BaSrNF (R3m) | GGA-PBEsol (remark: doubtful) | harmonic average of the effective mass of holes over crystal directions: 4.380 mₑ
ordered In0.25Al0.75P0.5Sb0.5 (P3m1) | r²SCAN | harmonic average of the effective mass of holes over crystal directions: 0.274 mₑ
SbOCl2Br (C2/m) | vdW-DF-C09 (remark: doubtful) | harmonic average of the effective mass of holes over crystal directions: 1.628 mₑ
ordered Ga0.625Al0.375Te0.125Se0.875 (P3m1) | HLE16 | harmonic average of the effective mass of holes over crystal directions: 0.349 mₑ
SrCaHf2O6 (Pmc21) | GGA-PBEsol (remark: doubtful: two programs disagree under PBEsol) | harmonic average of the effective mass of holes over crystal directions: 0.871 mₑ
La4S2TeSeH4 (C2/m) | mBEEF | harmonic average of the effective mass of holes over crystal directions: 0.783 mₑ | energy relative to the composition-weighted average of La2SSeH2 and La2STeH2 in their P-3m1 forms: 10.15 meV atom⁻¹
CdSb2 (Pna21) | EV93 | harmonic average of the effective mass of holes over crystal directions: 0.431 mₑ
K2Lu4TaNbO12 (Cm) | r2SCAN+D3(BJ) (remark: doubtful) | harmonic average of the effective mass of holes over crystal directions: 1.990 mₑ
ordered Mg0.5Cd0.5S0.25Te0.75 (Pmm2) | r2SCAN+D4+SOC | harmonic average of the effective mass of holes over crystal directions: 0.349 mₑ
BaOCl (C2/m) | rVV10 (remark: doubtful) | harmonic average of the effective mass of holes over crystal directions: 5.285 mₑ
Pb3Sn2S3Se2 (R3m) | r²SCAN (remark: doubtful: the gap is so narrow that the bands may be inverted) | harmonic average of the effective mass of holes over crystal directions: 0.084 mₑ
La2AlGaO6 (R-3) | GGA-PBEsol (remark: doubtful) | harmonic average of the effective mass of holes over crystal directions: 1.613 mₑ